DFT results

BiSn₃Cd₂Au₄Sb₂ in I-42m / MACE-MPA-0 (machine-learned potential) / lowest zone-centre optic mode frequency (negative when imaginary): 32.26 cm-1
ordered Al₂Hf₀.₅Ti₀.₅O₅ in Amm2 / HSE06 hybrid DFT / lowest zone-centre optic mode frequency (negative when imaginary): 90.02 cm-1
LaSr₂Si₆ in P6/mmm / PET-OMat-S (machine-learned potential) / lowest zone-centre optic mode frequency (negative when imaginary): -83.72 cm-1
stannite Cu2ZnGeS4 in I-42m, +0.8% uniaxial strain along [001] / HSE06 hybrid DFT / lowest zone-centre optic mode frequency (negative when imaginary): 82.19 cm-1